| crystal | space group | case | theory | remark | result | measured |
|---|---|---|---|---|---|---|
| GaNb4S8 | No. 216 | neutral oxygen interstitial (O_{i}), 26-atom cell, μi = μi(pure element) | PBEsol | - | E_form -0.4 eV | - |
| β-AuTi3 | - | substitutional chromium on the titanium site (CrTi), 1 in every 24 substituted | r²SCAN | doubtful: the cells may be in different spin or electronic states, so their differences needn't come from the stated change | substitutional energy 0.4 eV | - |
| Zn8IrMg3 | No. 8 | neutral carbon interstitial (C_{i}), 36-atom cell, μi = μi(pure element) | r2SCAN+SOC | doubtful: it includes the strain energy of another functional's geometry | E_form 3.0 eV | - |
| Pt5Rh4 | No. 139 | (110) surface plane, t_film = 11.6 Å | r²SCAN | - | workfunction 5.5 eV | - |
| ZnCd2SeTe2 | No. 36 | - | r²SCAN | - | direction-averaged hole mass mh (harmonic mean) 0.265 m_0 | - |
| Hg3Zn5S4Se4 | Pm | neutral Hg-on-Zn antisite (site 4 of 5), 32-atom cell | HSE06 | - | calculated largest gap near EF 1.350 eV; calculated HOMO-LUMO gap 1.350 eV | - |
| 1T-tantalum(IV) sulfide | - | substitutional chromium on the tantalum site (CrTa), 1 in every 9 substituted | r2SCAN+rVV10 | - | DOS within ~0.4 eV of EF 0.411 states/eV per atom; spin polarization ratio near the Fermi energy -4.12 %; total spin moment per cell 2.501 μB; maximum spin magnetic moment on a single atom 2.624 μB | - |
| Au5Pd4 | No. 139 | (100) surface plane, t_film = 4.3 Å | r²SCAN | - | workfunction 4.8 eV | - |
| orthorhombic perovskite yttrium orthoscandate | - | - | SCAN+rVV10 | - | calculated bandgap energy 5.1 eV | YScO3 (phase not stated): band gap = 5.8 eV (film, co-sputtered on Ge) |
| Al4Ga3N7 | No. 166 | substitutional zinc on the aluminum site (ZnAl) (site 2 of 2), x_Zn = 6.25% | HSE06 | - | calculated largest gap near EF 3.204 eV; calculated HOMO-LUMO gap 0.000 eV; total spin moment per cell 1 μB; maximum spin magnetic moment on a single atom 0.168 μB | - |
| Co2La | No. 191 | substitutional cerium on the lanthanum site (CeLa), 1 in every 8 substituted | PBEsol | doubtful | DOS within ~0.4 eV of EF 1.312 states/eV per atom; spin polarization ratio near the Fermi energy -48.86 %; total spin moment per cell 9.025 μB; maximum spin magnetic moment on a single atom 0.717 μB | - |
| KFeMo2O8 | P-3m1 | - | r2SCAN+rVV10 | - | calculated largest gap near EF 1.912 eV; calculated HOMO-LUMO gap 1.912 eV | - |
| BiSbSe2Te | P21/m | sheet, 2 layers | TM | - | ionization energy 5.4 eV | - |
| Ag3Au2 | No. 71 | - | MACE-MPA-0 (machine-learned potential) | without LO-TO splitting | ω_max(Γ) 134 cm-1 | - |
| GaInLa3 | No. 69 | - | LDA (VWN) | - | DOS within ~0.4 eV of EF 1.006 states/eV per atom | - |
| Zn2Au2Ni | - | (001) thin film, about 11 Å thick, orientation given in the ordered crystal's axes, with copper in place of the outermost zinc | PBEsol | - | average nearest-neighbor distance 2.513 Å; vertical height h between the lowest and highest atoms 8.522 Å; distance from a substituted site to the nearest host atom in the film 2.437 Å | - |
| VCu2S4 | No. 111 | 2D slab, layer number N = 1 | LDA | - | DOS within ~0.2 eV of EF 0.922 states/eV per atom | - |
| In2Pt | No. 225 | - | HISS | - | DOS within ~0.4 eV of EF 0.354 states/eV per atom | - |
| RhMg4Ca | No. 51 | neutral magnesium-site vacancy (VMg) (5-fold site), 24-atom cell, μi = μi(pure element) | PET-OMAD-S (machine-learned potential) | - | E_form 1.5 eV | - |
| RhSbO4 | No. 109 | neutral rhodium-site vacancy (VRh), supercell of 24 atoms | r²SCAN | - | calculated largest gap near EF 0.789 eV; calculated HOMO-LUMO gap 0.000 eV | - |
| Nb3S4 | No. 164 | substitutional antimony on the niobium site (SbNb) (site 1 of 2), 1 in every 12 substituted | r²SCAN | doubtful: it includes the strain energy of another functional's geometry | substitutional energy 4.7 eV | - |
| InNiPtHf | No. 216 | (110) surface plane, t_film = 6.8 Å | r²SCAN | - | average nearest-neighbor distance 2.680 Å; slab thickness between the outermost nuclei 4.927 Å; shortest interatomic contact 2.614 Å | - |
| RhTa2Zr2 | No. 139 | (101) surface plane, t_film = 9.7 Å | HSE06 | doubtful: it includes the strain energy of another functional's geometry | surface formation energy 2.3 J m⁻² | - |
| La2Ag3Zn4In | P-4m2 | - | HSE06 | - | DOS within ~0.4 eV of EF 0.581 states/eV per atom | - |
| ZnHg2Cd2Se4S | No. 8 | - | Stillinger-Weber (force field) | - | speed of sound (shear waves, polycrystal) 2.019 km/s; Debye temperature ΘD from the average sound velocity 226.2 K | - |
| GaRh2CaSi | No. 107 | - | PBEsol | - | lowest zone-centre optic mode frequency (negative when imaginary) 152.7 cm-1 | - |
| MoV2B4 | No. 71 | - | PBEsol | - | calculated bandgap energy 0.0 eV | - |
| monoclinic wolframite scandium orthoniobate | - | (010) surface plane, t_film = 17.0 Å | r²SCAN | doubtful: the cells may differ in a second way, such as a distortion that only some of them made, so their differences needn't come from the stated change | surface formation energy 1.0 J m⁻² | - |
| Ni3Pt | No. 139 | (100) surface plane, t_film = 7.2 Å | PBEsol | - | DOS within ~0.2 eV of EF 1.685 states/eV per atom; spin polarization ratio near the Fermi energy -69.73 %; maximum spin magnetic moment on a single atom 0.768 μB | - |
| GaZnTi2 | No. 123 | substitutional lead on the gallium site (PbGa), 1 in every 8 substituted | r²SCAN | - | DOS within ~0.4 eV of EF 0.801 states/eV per atom | - |
| CoYSi | No. 129 | neutral silicon-on-cobalt antisite (SiCo), supercell of 24 atoms | HLE17 | - | DOS within ~0.4 eV of EF 0.688 states/eV per atom; spin polarization ratio near the Fermi energy 18.24 %; total spin moment per cell 6.334 μB; maximum spin magnetic moment on a single atom 0.660 μB | - |
| Y2NO | R-3m | - | PBEsol | - | lowest zone-centre optic mode frequency (negative when imaginary) 159.2 cm-1 | - |